{"compound": "bare α-Al2O3(0001)", "system": "reaction Al(OiPr)* + iPrOH(g) → Al(OiPr)2* + H* (on O) at a top Al atom (originally bonded to 3 O), 1.37 nm² cell", "method": "HSE06-D3(BJ)//r²SCAN+rVV10", "remark": "not checked against measurements", "reaction energy of the ligand's uptake [eV]": -2.73}
{"compound": "ZrF4(-111) in the β phase", "system": "reaction Zr* + F* + SiI4(g) → ZrI* + SiFI3(g) at a top Zr atom (originally bonded to 6 F), 1.80 nm² cell", "method": "HSE06-D3(BJ)//r²SCAN+rVV10", "remark": "not checked against measurements", "reaction energy of the ligand's uptake [eV]": -0.11}
{"compound": "clean (010)-oriented β-Ga2O3 slab", "system": "reaction Ga(Me2amd)2* + H(Me2amd)(g) → Ga(Me2amd)3* + H* (on O) (Me2amd = N,N'-dimethylacetamidinate) at a top Ga atom (originally bonded to 3 O), 1.37 nm² cell", "method": "RPBE//r²SCAN+rVV10", "remark": "not checked against measurements; a state may be metastable; crowded by its periodic images; the surface is metastable, as it has a lower form", "reaction energy of the ligand's uptake [eV]": 0.62}
{"compound": "amorphous AlOF", "system": "reaction Al(HCOO)2* + F* + HCOOH(g) → Al(HCOO)3* + HF(g) at a top Al atom (originally bonded to 4 F and 2 O), in a rebuilt form of the surface, 1.39 nm² cell", "method": "ωB97M-V//r²SCAN+rVV10", "remark": "not checked against measurements; a state may be metastable; one site of one small amorphous model", "reaction energy of the ligand's uptake [eV]": 0.62}
{"compound": "MgF2 (110)", "system": "reaction MgCl* + F* + HCl(g) → MgCl2* + HF(g) at a top Mg atom (originally bonded to 5 F), 1.58 nm² cell", "method": "rev-vdW-DF2//r²SCAN+rVV10", "remark": "not checked against measurements; a state may be metastable", "reaction energy of the ligand's uptake [eV]": 0.34}
{"compound": "BaF2 (111)", "system": "reaction Ba* + F* + SiI4(g) → BaI* + SiFI3(g) at a top Ba atom (originally bonded to 7 F), 1.48 nm² cell", "method": "rev-vdW-DF2//r²SCAN+rVV10", "remark": "not checked against measurements", "reaction energy of the ligand's uptake [eV]": -0.74}
{"compound": "F-covered bixbyite In2O3(111) with 3.4 F atoms per nm²", "system": "reaction In* + F* + CH4(g) → In(CH3)* + HF(g) at a top In atom (originally bonded to 3 O and 3 F), 1.78 nm² cell", "method": "RPBE//r²SCAN+rVV10", "remark": "not checked against measurements; a state may be metastable", "reaction energy of the ligand's uptake [eV]": 2.03}
{"compound": "fluorinated monoclinic ZrO2(-111), with 18.0 F per nm²", "system": "reaction ZrH2* + F* + H2(g) → ZrH3* + HF(g) at a top Zr atom (originally bonded to already come out onto the surface, 6.4 Å from its site, and has 6 F), in a rebuilt form of the surface, 1.33 nm² cell", "method": "ωB97M-V//r²SCAN+rVV10", "remark": "not checked against measurements; includes a rearrangement of the surface; the surface has many rebuilt forms, and lower ones may exist; the surface is metastable, as it has a lower form", "reaction energy of the ligand's uptake [eV]": 1.72}